DFT results

copper [Fm-3m], W impurity on the (111) surface, unreconstructed, with the B step (close-packed, with a triangular microfacet), on the vicinal (332) surface with terraces 11.7 Å wide, one W per 7.6 Å of step, with W in place of a top-layer Cu atom at the step's foot
functional: PBEsol
magnetic moment on the W atom: 0.0 Bohr magnetons